Computed values

formula, symmetry, case, functional, result
tetragonal SiTaZr, "I4/mmm, no. 139", +4.5% shear strain between [001] and [100], r2SCAN, average distance from each atom to its closest neighbor 2.728 Å; minimum first-shell coordination distance d_min of Si 2.696 Å; distance from silicon to the furthest atom in its first coordination sphere 2.816 Å
trigonal Au3Ca2, "P-3m1, no. 164", on the lattice of Ca2Cu3, r2SCAN, average distance from each atom to its closest neighbor 2.731 Å; average distance from the Au site to its first coordination shell 3.016 Å